Simulation summary

According to DFT (LDA), zinc blende Al0.75Sc0.25N with Mg on 8.33% of the cation sites and Ti on 8.33% of the cation sites (stress-free, one quasi-random Al28Sc12Ti4Mg4N48 cell) (remark: the same calculation in HSE06 missed its lab check) has a calculated electronic band gap (counting any defect levels) of 2.04 eV.

According to r²SCAN+rVV10//rev-vdW-DF2, the reaction Rh(C2H4)2Cp(g) + 49/6 O3(g) → Rh(s) + 9 CO2(g) + 13/2 H2O(g) (remark: this method missed its lab check, putting depositions too far uphill) has an electronic energy of reaction of -66.19 eV, a ΔG_rxn (200 °C, each gas at 1 bar) of -69.90 eV, a ΔG_rxn (300 °C, each gas at 1 bar) of -70.76 eV and a ΔG_rxn (400 °C, each gas at 1 bar) of -71.60 eV.

At the r²SCAN on HSE06 geometries level, Ti on Zr's site next to interstitial O in monoclinic ZrO2 [P21/c] (charge -1, spin 1/2, about C1 symmetry, nucleus: Zr with 7 O at 2.06 to 2.28 Å, 3.2 Å from the atom with the most spin) (remark: this charge is never the stable one; the sign means little, as η is near 1) shows a ⁹¹Zr quadrupole coupling constant C_Q of -19.7 MHz.

According to transition-state theory with Eckart tunneling on ωB97M-V//ωB97X-D3(BJ), the gas-phase protolysis Rh(EtCp)(chd) + CH3OH → Rh(CH3O)(chd) + EtCpH (EtCpH: 1-ethylcyclopentadiene, chd: 1,3-cyclohexadiene) (remark: this method missed its lab check on rates) has a log₁₀ reaction probability per collision (100 °C, high-pressure limit) of -24.3, a log₁₀ reaction probability per collision (200 °C, high-pressure limit) of -20.1, a log₁₀ reaction probability per collision (300 °C, high-pressure limit) of -17.5 and a log₁₀ reaction probability per collision (400 °C, high-pressure limit) of -15.7.

At the DFT-HSE06 level, a tungsten atom occupying a titanium lattice site in rutile titanium dioxide [P42/mnm, No. 136] (charge 0, spin 1, about Cs symmetry, nucleus: Ti with 6 O at 1.88 to 2.01 Å, 2.89 Å from the atom with the most spin) shows a spin density integrated over the atom's Voronoi cell of 0.060 electrons, an atomic s spin population ρ_s (PAW sphere) of 0.001 electrons and a d-projected spin magnetization within the atom's PAW sphere of 0.060 electrons.

At the r²SCAN+rVV10 level, the etch step ClF3(g) → ClF (on 1 O) + 2 F (each on 1 W) (ClF3 breaking its Cl-F bond) on clean monoclinic WO3(001) surface (1.08 nm² cell) (remark: not checked against measurements) shows an energy change from the separated reactants to the product of -1.93 eV.

According to DFT-HSE06, a vacancy of O next to a vacancy of Zr in HfZrO4 [Pc] (on the O site with 2 Hf + 1 Zr neighbours at a mean 2.11 Å, net spin 1 μB at charge +1 and 0 μB at charge 0, in a metastable form at charge 0) (remark: the host also self-traps holes; such barriers missed their lab check, and real ones can be far lower) has a classical hole trapping barrier from configuration-coordinate potential energy curves, defect charge 0 before capture of 0.00 eV and a hole capture barrier from Marcus theory (initial charge state 0) of 0.00 eV.

At the DFT-HSE06 level, host Si-O bond close to the interface of an amorphous Al2O3 film on amorphous SiO2 (0.4 Å into the amorphous Al2O3 from interface 1, total charge 0, reaction: among the atoms of Si-O + a free H atom, a step that breaks Al-O, Al-O and Al-O and forms Al-O and O-H) (remark: one path at one site in one model; a more direct path may be much lower; not checked against measurements) shows a transition-state energy referenced to the bare neutral site and an isolated H atom of 1.70 eV.